Computed values

## Mg2Ge2P3Sb [C2, no. 5]
DFT-r2SCAN results
calculated band gap: 1.3 eV

## V4Pd5(0 0 1) surface [I4/mmm, no. 139], 7.4-Å-thick slab
HISS results
calculated band gap: 0.0 eV

## Sr2Ni3, (110) thin film, thickness ≈ 9 Å
DFT-HSE06 results
calculated band gap: 0.0 eV

## IrSnSe [P21/c], (100) surface, 11.8 Å film
DFT-HSE06 results
calculated band gap: 0.5 eV

## MgCd2S3 [Cmc21, no. 36]
HSEsol+SOC results
calculated band gap: 2.8 eV

## TiCo(0 0 1) surface [Cmcm, no. 63], 7.9-Å-thick slab
DFT-PBEsol results
calculated band gap: 0.0 eV
expt.: bulk TiCo (Pm-3m): band gap 0 eV (a metal, no gap)

## TiFe2Al5(1 0 0) surface [I4/mmm, no. 139], 7.8-Å-thick slab
HSE12s results
calculated band gap: 0.0 eV

## rock salt AlN
PBEsol+D3(BJ) results
calculated band gap: 4.6 eV
expt.: AlN (adamantine, P63mc): band gap 6.2 eV (300 K)

## Ti4CN3 [P2/c, no. 13]
HSEsol results
calculated band gap: 0.0 eV

## ordered Sn0.25Ge0.75Te [Cmc21, no. 36]
DFT-HSE06 results
calculated band gap: 0.4 eV

## VSe2N3Cl2 [P-1, no. 2]
M05 results
calculated band gap: 2.2 eV

## V3Cr(1 1 0) surface [P4/mmm, no. 123], 4.1-Å-thick slab
DFT-PBEsol results
calculated band gap: 0.0 eV

## VRh [P4/mmm]
DFT-HSE06 results
calculated band gap: 0.0 eV

## D019 MoIr3(10-10) surface, 9.5-Å-thick slab
DFT-HSE06 results
calculated band gap: 0.0 eV

## Y3Pt2Ni(0 0 1) surface [P21/m, no. 11], 10.5-Å-thick slab
HISS results
calculated band gap: 0.0 eV

## CdSnBiSb [I212121, no. 24]
DFT-HSE06 results
calculated band gap: 0.0 eV

## La2CoMnO6 [R-3], (11-20) surface, 8.2 Å film
DFT-HSE06 results
calculated band gap: 1.4 eV

## Ba3Pd2Zn4(0 0 1) surface [C2/m, no. 12], 8.8-Å-thick slab
DFT-HSE06 results
calculated band gap: 0.0 eV

## Hf2Si [P-62m], (10-10) surface, 12.5 Å film
HSEsol results
calculated band gap: 0.0 eV

## HfTi2SiO8(1 0 0) surface [Imm2, no. 44], 9.6-Å-thick slab
LAK results
calculated band gap: 1.8 eV

## Y3NiSn5(10-10) surface [P-62m, no. 189], 13.3-Å-thick slab
DFT-HSE06 results
calculated band gap: 0.0 eV

## Pd3Ge [Pnma], (010) surface, 7.8 Å film
HISS results
calculated band gap: 0.0 eV

## MnRhNiGa(1 1 0) surface [F-43m, no. 216], 6.2-Å-thick slab
HSE03 results
calculated band gap: 0.0 eV

## VMo3Ga2C2 [P3m1], (11-20) surface, 4.5 Å film
DFT-HSE06 results
calculated band gap: 0.0 eV

## MoCr2(10-10) surface [P63/mmc, no. 194], 12.4-Å-thick slab
DFT-r2SCAN results
calculated band gap: 0.0 eV

## TaPtZn2(1 1 0) surface [P4mm, no. 99], 8.0-Å-thick slab
DFT-HSE06 results
calculated band gap: 0.0 eV

## YVGe(0 0 1) surface [P4/nmm, no. 129], 7.6-Å-thick slab
DFT-r2SCAN results
calculated band gap: 0.0 eV

## Sr2PdGa10 [I4/mmm], (101) surface, 8.6 Å film
DFT-HSE06 results
calculated band gap: 0.0 eV

## SrNiAgGe [P4/nmm, no. 129]
DFT-r2SCAN results
calculated band gap: 0.0 eV

## ScIn2AlGaN5 [Cm, no. 8]
DFT-HSE06 results
calculated band gap: 2.5 eV

## Mg2CdTe3 [Cc, no. 9]
HISS results
calculated band gap: 3.0 eV

## RbIn4I5, (100) thin film, roughly 11 Å in thickness, a {310} face of the cubic parent, outermost indium substituted with gold
HSEsol results
calculated band gap: 2.1 eV